DFT results

SnF4(001) surface, top Sn atom (originally bonded to 6 F) carrying 2 dmae (the surface has 2 F fewer; dmae = 2-dimethylaminoethoxide), 1.65 nm² cell by r²SCAN+rVV10 => Bader charge of the Sn atom 2.73 e, total Bader charge of the ligands -0.79 e, outward displacement of the Sn atom 0.37 Å, length of the Sn atom's shortest bond to the surface 2.14 Å, number of the Sn atom's remaining bonds to the surface 4